Calculated properties

formula; space group; theory; result
Sc2PtZn2; Cmmm; r²SCAN; "CIELAB lightness L* 76; CIELAB a* (+ red, − green) 1; CIELAB yellow-blue coordinate b* 12; C* 12"
LaYPtCu; #38; r²SCAN; "electric field gradient (EFG) V_zz at copper nuclei 4.89 ×10²¹ V/m²; EFG asymmetry parameter η at the Cu site 0.14; magnitude of C_Q(Cu) 26.0 MHz; highest pure quadrupole resonance frequency of copper 13.0 MHz"
Cu2(SO4)3; #15; r²SCAN; "density-of-states mass of conduction electrons 6.5 m0; effective density of states for electrons at T = 300 K 4.2e+20 cm⁻³; energy separation to the next conduction band 0.00 eV; m_h* 42 m0; valence-band density-of-states effective mass 30 m0; effective valence band density of states (300 K) 4.2e+21 cm⁻³"
CsCrH2F6; #15; r²SCAN+U+rVV10; Cr local moment 2.38 Bohr magnetons
Zr3Pd3Sb4; #220; r²SCAN; "mean atoms-in-molecules (AIM) basin volume for Zr 15.4 Å^3; mean atoms-in-molecules (AIM) basin volume for Pd 20.4 Å^3; mean atoms-in-molecules (AIM) basin volume for Sb 25.4 Å^3"
Rb2LiVI6; C2/m; r²SCAN+U+rVV10; "m*_h,b 0.60 m0; hole effective mass along c 1.1 m0"
MnNbTe5; Cmcm; r²SCAN+rVV10; absolute local spin moment on Mn including SOC 3.55 Bohr magnetons
MnCmO3; #62; r²SCAN+U shifted to the HSE06 gap; "refractive index at 589 nm for light polarized along a 2.54; b-axis refractive index at 589 nm 2.44; refractive index for 589 nm light polarised parallel to the c-axis 2.64"
NaSrPd4; #216; r²SCAN; "n(Pd 4d) per atom summed over filled states 9.5; E_F-referenced center of mass of the occupied Pd 4d partial DOS -2.42 eV"
La5Ru19P12; P-62m; r²SCAN; Fermi-level density of states 0.48 per eV per atom
FrMgBr3; #194; r²SCAN+rVV10; "nearest-neighbour Mg–Br distance 2.67 Å; nearest-neighbour Fr–Br distance 3.82 Å"
C2H6CdO6; #14; r²SCAN+rVV10; conduction-band effective mass 2.90 m0
C7H2F4N2O; #14; r²SCAN+rVV10; formation energy from the elements -0.6 eV atom⁻¹
Ni6Sn2Si; #189; r²SCAN; N(E_F) with SOC 0.26 per eV per atom
V4CrRu3; #47; r²SCAN; "optical absorption per unit volume of a small spherical particle in water between 400 and 700 nm 6.7 μm²/μm³; optical absorption per unit volume of a small spherical particle in water between 700 and 1350 nm 3.9 μm²/μm³"
KCaBiF6; #174; r²SCAN; "electric field gradient (EFG) V_zz at potassium nuclei 3.30 ×10²¹ V/m²; EFG asymmetry parameter η at the K site 0.00; magnitude of C_Q(K) 4.80 MHz; highest pure quadrupole resonance frequency of potassium 2.40 MHz; electric field gradient (EFG) V_zz at calcium nuclei -3.23 ×10²¹ V/m²; EFG asymmetry parameter η at the Ca site 0.00"